{"compound": "C4H9ClO2S", "space_group": "P21/c", "method": "r²SCAN+rVV10", "per-atom electron population of the occupied C(2p) states": 2.9, "occupied C 2p band centre relative to the VBM [eV]": -5.13, "per-atom electron population of the occupied H(1s) states": 0.6, "occupied H 1s band centre relative to the VBM [eV]": -5.27, "per-atom electron population of the occupied O(2p) states": 4.6, "occupied O 2p band centre relative to the VBM [eV]": -3.79}
{"compound": "SrCaCu2O4", "space_group": "I4/mmm", "method": "r2SCAN", "antiferromagnetic transition temperature [K]": 208, "mean-field estimate of the ordering temperature [K]": 352, "Curie-Weiss temperature θ_CW [K]": -366, "energy width of the spin-wave spectrum [meV]": 564, "speed of the fastest magnons [km s⁻¹]": 150, "magnon velocity (minimum) [km s⁻¹]": 34}